Simulation summary

Formula & Symmetry & Functional & Result \\
\hline
RbK2Tl2Cl5 & Immm, No. 71 & HSE06 & calculated band gap 4.30 eV \\
MnPdCuSn & R-3m, No. 166 & r²SCAN & formation enthalpy -0.27 eV per atom \\
Nb2P8O25 & R-3, No. 148 & a learned potential, on a structure that the potential relaxed and DFT didn't & MLIP-relaxed volume (no DFT relaxation) 13.00 Å³ per atom; E_f (MLIP energy and geometry, not DFT-relaxed) -2.366 eV per atom; MLIP energy above competing phases (MLIP-relaxed structure, no DFT relaxation) 85 meV/atom \\
TlCrGeS4 & P2/m, No. 10 & r²SCAN & maximum local magnetic moment 2.68 μ_B; magnetic polarization J 0.00 T; E(lowest non-FM order) − E(FM) -37 meV per magnetic atom \\